Task: estimate the r2SCAN on r2SCAN+rVV10 geometries result for a Cl atom (bonded to Cl) of intact adsorbed Cl2 on clean (-111)-oriented monoclinic HfO2 surface (coverage 0.76 per nm²) (remark: at best metastable, as a reacted form is lower; less sure, as electrons probably drifted into a level that the hole pulls down).
Answer: final-state partial charge on Cl from Bader analysis, including the charge of the core hole 0.30 e and increase in the adsorbate's Bader electron population with the core hole (an overestimate of the charge transfer) 0.57

Q: What does r2SCAN on r2SCAN+rVV10 geometries give for a Cl atom (bonded to Hf, and to Zn of the surface; one of 3 alike) of intact adsorbed HfCl4 on hydroxylated wurtzite ZnO(0001), with 5.6 bridging OH per nm² (coverage 0.92 per nm²) (remark: the slab has an unscreened polarization field; a bond of the surface opens)?
A: The Bader charge on Cl in the ground state is -0.67 e, the final-state partial charge on Cl from Bader analysis, including the charge of the core hole is 0.03 e, the increase in the adsorbate's Bader electron population with the core hole (an overestimate of the charge transfer) is 0.20 and the range (max − min) of Cl 2p3/2 shifts over like atoms in the initial-state approximation is 0.29 eV.

Q: What does r2SCAN on r2SCAN+rVV10 geometries give for a Cl atom (in Cl2HSi; bonded to Si; accepting an H bond from O; one of 2 alike) of reacted SiHCl3 (split into Cl2HSi (on O) and Cl (on La)) on hexagonal La2O3(0001) hydroxylated to 10.0 OH groups/nm² (coverage 0.83 per nm²) (remark: one of several forms of this termination; the surface is metastable, as it has a lower form; other products may be lower; a little less sure, as it converged slowly)?
A: The final-state partial charge on Cl from Bader analysis, including the charge of the core hole is 0.01 e and the increase in the adsorbate's Bader electron population with the core hole (an overestimate of the charge transfer) is 0.17.

Task: estimate the r2SCAN on r2SCAN+rVV10 geometries result for a Cl atom (in BCl2; bonded to B) of the adsorbed product of the step BCl3 → BCl2* + Cl* on pristine Cu(111) (coverage 1.14 per nm²) (remark: the product may have lower forms).
Answer: Bader charge on Cl in the ground state -0.66 e, final-state partial charge on Cl from Bader analysis, including the charge of the core hole -0.07 e and increase in the adsorbate's Bader electron population with the core hole (an overestimate of the charge transfer) 0.68